## Al₂In₂PAs₃ [Cm, no. 8]
DFT-HSE06 results
calculated energy band gap: 1.46 eV

## Zn₃Hf [I4/mmm, no. 139]
DFT-r2SCAN results
volume: 15.7 A^3/atom

## Ba4Pd4Te3Se [Imm2], +2% biaxial strain in the (010) plane
BEEF-vdW results
D(E) averaged from about 0.4 eV below to about 0.4 eV above EF: 0.056 states/eV per atom

## GaAlPd₂ [P4/mmm, no. 123]
HSE12 results
Debye temperature ΘD from the average sound velocity: 319.1 K

## HgCaCl₂ [R3̄m, no. 166]
DFT-r2SCAN results
lattice parameter a: 4.057 Å
cell length c: 27.71 Å
mass per unit volume: 3.930 g cm⁻³
average nearest-neighbor distance: 3.045 Å
minimum first-shell distance around Cl: 2.739 Å
largest Cl–ligand distance in the first coordination shell: 2.739 Å

## Rh₉MoCr₂ [P3̄m1, no. 164]
r²SCAN-L results
remark: doubtful: it includes the strain energy of another functional's geometry
formation energy from the elements: -0.14 eV per atom

## V₃Ba₂O₉ [P2₁, no. 4], +0.75% strain applied along the [001] axis
DFT-PBEsol results
min. optical phonon freq. at Γ (imag. as negative): 50.71 1/cm

## ZrAgSe₂ [P3̄m1, no. 164]
DFT-HSE06 results
Debye temperature ΘD from the average sound velocity: 225.5 K

## Mo₂HfCN₂ [I4mm, no. 107]
HSE12s+SOC results
D(E) averaged from about 0.2 eV below to about 0.2 eV above EF: 0.264 states/eV per atom

## InGeS₃ [P3̄1m, no. 162]
r²SCAN+D3(BJ) results
formation energy from the elements: -0.64 eV per atom

## GaSb₃Se₄Te₂ [R3m, no. 160], +1.6% (0001) biaxial strain
optB88-vdW results
D(E) averaged from about 0.2 eV below to about 0.2 eV above EF: 0.100 states/eV per atom
strain energy Es: 3.162 meV atom⁻¹
average in-plane stress (σxx + σyy)/2 (tensile > 0): 1.044 GPa

## InSc₂Se [R3̄m, no. 166]
MS-PBEl results
formation energy from the elements: -1.02 eV per atom